Simulation summary

Compound	Symmetry	System	Method	Remark	Seebeck coefficient at 300 K (doping 1e+18 per cm³) [μV/K]	Seebeck coefficient at 300 K (doping 1e+19 per cm³) [μV/K]	Seebeck coefficient at 300 K (doping 1e+20 per cm³) [μV/K]	Seebeck coefficient at 300 K (doping 1e+21 per cm³) [μV/K]
monoclinic lanthanum tantalate	P21/c	holes	r²SCAN + SOC	-	691	494	302	145
ordered CdSnSb0.5P1.5	C2	holes	r²SCAN + SOC	The undoped crystal's own electrons and holes change the coefficient by 10 μV/K or more up to 10¹⁸ per cm³ at 600 K and up to 10¹⁹ at 900 K, and the second set's often at heavier doping and lower temperature too. Those values, of which some even have their sign reversed, hang on the gap, and on giving electrons and holes the same relaxation time. r2SCAN usually makes a gap too narrow. HSE06 gives these bands a gap of 0.79 eV	417	243	116	48